* SnGe2SeTe2 (space group Immm, no. 71): optB88-vdW (remark: doubtful: the gap is so narrow that the bands may be inverted) me* 0.09 m0
* C16H16N2Se4 (space group P-1), on the lattice of C16H16N2S4: r²SCAN+D3(BJ)+SOC (remark: doubtful) me* 1.65 m0